Task: estimate the DD-PBE0 on HSE06 geometries result for the N_{O}–Ta_{Hf} complex in m-HfO2 (charge +1, spin 1/2, on the O site with 3 Hf at a mean 2.08 Å, about C1 symmetry) (remark: this charge is never the stable one).
Answer: net spin on all the Hf atoms 0.00 electrons, net spin on all the N atoms 0.83 electrons, net spin on all the O atoms 0.19 electrons and net spin on all the Ta atoms -0.01 electrons

Q: What does rev-vdW-DF2//r2SCAN+rVV10 give for the removal of one surface atom as Rh(g) on initially bare Rh(100), after adsorbing 13.9 Br per nm² (1.15 nm² cell) (remark: not checked against measurements; a rebuilt layer, which a real surface needn't reach; an upper bound; its electronic state is in doubt; r2SCAN+rVV10's magnetism here may be an artefact)?
A: The removal energy (at the easiest site found, with any ligands taken from the surface) is 5.88 eV.

Q: What does r2SCAN+rVV10 give for TiO2:Ga,Li (rutile, 1 Ga_Ti + 1 Li_i in 16 f.u.) (lowest arrangement found, stress-free, space group Cm) (remark: not checked against measurements; the rutile cell can't hold a distortion that may lower it)?
A: The theoretical band gap is 2.33 eV.

Task: estimate the DD-PBE0 on HSE06 geometries result for the Si_{C}–F_{i} complex in 4H-SiC [#186] (4H polytype, charge 0, spin 1/2, on the hexagonal site of C, about Cs symmetry, nucleus: Si with 4 C at 1.88 to 1.89 Å, 4.84 Å from the atom with the most spin) (remark: this charge is never the stable one).
Answer: net spin on the atom (in its Voronoi cell) 0.017 electrons